monoclinic In<sub>2</sub>Si<sub>2</sub>O<sub>7</sub> in C2/m, monoclinic, W<sub>In</sub> defect, site fraction 1/6 / r2SCAN+D3(BJ)-ATM / total magnetic moment per cell 3 μB
cubic HfVMn<sub>4</sub> in F-43m, cubic, Ta<sub>Hf</sub> defect, site fraction 1/4 / TM (remark: doubtful) / total magnetic moment per cell 10.67 μB / largest local magnetic moment (spin contribution) 0.803 μB
tetragonal KNaSmTaO<sub>5</sub> in P4/nmm, tetragonal, Cd<sub>Na</sub> defect, site fraction 1/4 / DFT-PBEsol / total magnetic moment per cell 21 μB / largest local magnetic moment (spin contribution) 5.137 μB
KNaSmNbO5 in P4/nmm, neutral Sm vacancy, 36-atom cell / DFT-PBEsol / total magnetic moment per cell 12 μB / largest local magnetic moment (spin contribution) 4.748 μB
tetragonal K<sub>2</sub>TeBr<sub>4</sub>I<sub>2</sub> in I4/m, tetragonal, neutral I<sub>Te</sub> defect, calculated in a cell of 36 atoms / DFT (LDA) / total magnetic moment per cell 0.994 μB / largest local magnetic moment (spin contribution) 0.321 μB
2H-WTe<sub>2</sub>, Ge<sub>W</sub> defect, site fraction 1/8 / DFT-PBEsol (remark: doubtful) / total magnetic moment per cell 0.224 μB / largest local magnetic moment (spin contribution) 0.036 μB
tetragonal KTlTe<sub>2</sub> in I4/mcm, tetragonal, Sb<sub>Te</sub> defect, site fraction 1/16 / DFT-HSE06 / total magnetic moment per cell 1 μB / largest local magnetic moment (spin contribution) 0.531 μB
orthorhombic Mg<sub>3</sub>Cd<sub>3</sub>Zn<sub>2</sub>O<sub>8</sub> in Amm2, orthorhombic, neutral V<sub>Mg</sub> defect (site 2 of 3), calculated in a cell of 32 atoms / DFT-HSE06 / total magnetic moment per cell 2 μB
KMnF3 in I4/mcm, Ga substituting for Mn, 1 in 8 / AM05 / total magnetic moment per cell 4 μB / largest local magnetic moment (spin contribution) 4.516 μB
monoclinic In<sub>5</sub>Ga<sub>2</sub>PSb<sub>6</sub> in Cm, monoclinic, neutral V<sub>Ga</sub> defect (site 1 of 2), calculated in a cell of 42 atoms / BEEF-vdW (remark: doubtful) / total magnetic moment per cell 0.933 μB
rhombohedral KCrS<sub>2</sub> in R3m, rhombohedral, Ti<sub>Cr</sub> defect, site fraction 1/7 / DFT-PBEsol (remark: doubtful: the cell isn't fully relaxed) / total magnetic moment per cell 17 μB / largest local magnetic moment (spin contribution) 2.782 μB
rhombohedral InNiO<sub>3</sub> in R3c, rhombohedral, Co<sub>Ni</sub> defect, site fraction 1/8 / DFT-HSE06 (remark: doubtful) / total magnetic moment per cell 7 μB
alpha-Zn<sub>3</sub>V<sub>2</sub>O<sub>8</sub>, Pt<sub>V</sub> defect, site fraction 1/4 / PBEsol+U / total magnetic moment per cell 1 μB / largest local magnetic moment (spin contribution) 0.460 μB
monoclinic CsHf<sub>2</sub>Br<sub>9</sub> in P2/c, monoclinic, Te<sub>Br</sub> defect (site 2 of 5), site fraction 1/36 / DFT-r2SCAN / total magnetic moment per cell 1 μB / largest local magnetic moment (spin contribution) 0.534 μB
cubic SrSiO<sub>3</sub> in Pm-3m, cubic, Au<sub>Si</sub> defect, site fraction 1/8 / PBEsol+SOC / total magnetic moment per cell 0.974 μB / largest local magnetic moment (spin contribution) 0.461 μB / maximum absolute site-resolved orbital moment m<sub>orb</sub> 0.158 μB
monoclinic Ca<sub>2</sub>MoO<sub>5</sub> in C2, monoclinic, Na<sub>Ca</sub> defect, site fraction 1/8 / r2SCAN+D3(BJ) / total magnetic moment per cell 1 μB / largest local magnetic moment (spin contribution) 0.515 μB
kesterite Cu2ZnSnSe4 in I-4, As substituting for Sn, 1 in 5 / DFT-PBEsol (remark: doubtful) / total magnetic moment per cell 0.320 μB / largest local magnetic moment (spin contribution) 0.026 μB
orthorhombic Ga<sub>6</sub>P<sub>3</sub>As<sub>2</sub>Sb in Pmm2, orthorhombic, neutral V<sub>Ga</sub> defect (site 1 of 6), calculated in a cell of 24 atoms / DFT-HSE06 (remark: doubtful) / total magnetic moment per cell 0.500 μB / largest local magnetic moment (spin contribution) 0.063 μB
BaO<sub>6</sub>Se<sub>2</sub>Sr in R-3, neutral H at an interstitial site, 30-atom cell / DFT-r2SCAN / total magnetic moment per cell 1 μB
B-Ta2O5 in C2/c, Ga substituting for Ta, 8.33% Ga / DFT-PBEsol (remark: doubtful: the moment doesn't fit the electron count, so bands are partly filled on this k-mesh) / total magnetic moment per cell 1.896 μB / largest local magnetic moment (spin contribution) 0.636 μB
ScGa5Al2N8 in Cm, Fe substituting for Ga (site 5 of 5), 1 in 10 / DFT-r2SCAN / total magnetic moment per cell 5 μB / largest local magnetic moment (spin contribution) 3.756 μB
B1 PbS, Er atom occupying a Pb lattice site, 1 in 16 / DFT-PBEsol / total magnetic moment per cell 2.031 μB / largest local magnetic moment (spin contribution) 2.422 μB
BaCaO2 in Pnma, Y substituting for Ba, 1 in 8 / r2SCAN+D3(BJ) / total magnetic moment per cell 0.993 μB / largest local magnetic moment (spin contribution) 0.067 μB
ScNiNO in Pmmm, neutral O interstitial, 32-atom cell / r2SCAN+rVV10 / total magnetic moment per cell 0.000 μB / largest local magnetic moment (spin contribution) 1.524 μB